Simulation summary

Compound, Symmetry, Case, Functional, WF [eV]
(118)-oriented YPt7Si2 surface, #139, -, r²SCAN+rVV10, 5.0
(11-20)-oriented MnPtAl surface, #194, -, r²SCAN, 4.7
A15 Zr3Au, Pm-3n, (310) surface, r²SCAN, 3.6
(001)-oriented Nb4Ru surface, #12, -, r²SCAN, 3.6
(101)-oriented TiNiSi-type MnCoSi surface, -, -, r²SCAN, 4.4
(0001)-oriented SrNi3Ge2 surface, #194, non-spin-polarized, r²SCAN, 2.5
(111)-oriented CsCl-type YAl surface, -, -, r²SCAN, 3.6
(312)-oriented SrPd2Au4 surface, #139, -, r²SCAN, 4.0
(110)-oriented BaCu2Sb2 surface, #129, -, r²SCAN, 3.6
(111)-oriented Sc4ZrO surface, #15, -, r²SCAN, 3.4
Zr2CuSi4, Cmcm, (041) surface, r²SCAN, 4.8
(001)-oriented HfTa2N surface, #129, -, r²SCAN, 3.0
(010)-oriented Ag2Au2In surface, #15, -, r²SCAN, 4.5
(010)-oriented TiAlGe surface, #63, -, r²SCAN, 4.1
(021)-oriented FeCoB surface, #69, -, r²SCAN, 4.6
(110)-oriented Ba3O2 surface, #109, -, r²SCAN+rVV10, 2.1
(021)-oriented MnAu5 surface, #59, -, r²SCAN, 4.8
(121)-oriented Hf3PtN surface, #62, -, r²SCAN, 3.0
(111)-oriented BaPdGe2 surface, #63, -, r²SCAN, 3.3
Fe3Co7, C2/m, (31-2) surface, r²SCAN, 4.9
(11-1)-oriented Fe8Co2Ga surface, #12, -, r²SCAN, 3.9
(102)-oriented Mn3Sn2 surface, #62, -, r²SCAN, 4.4
(311)-oriented Sc2OsPd surface, #225, -, r²SCAN+rVV10, 3.6
(01-12)-oriented TiTa6Nb2 surface, #164, -, r²SCAN, 4.3